[r²SCAN] Rb2CaHgF6 [P21/m]: volume = 17.9 Å³/atom